crystal & case & theory & net spin on all the Ca atoms [electrons] & net spin on all the Fe atoms [electrons] & net spin on all the Ga atoms [electrons] & net spin on all the N atoms [electrons] \\
\hline
wurtzite gallium(III) nitride & complex formed by an iron substitutional on gallium and a calcium substitutional on gallium (Fe_Ga–Ca_Ga), charge q = 0, electron spin 2, symmetry ≈ Cs & DD-PBE0 on HSE06 geometries & 0.00 & 3.53 & 0.13 & 0.34 \\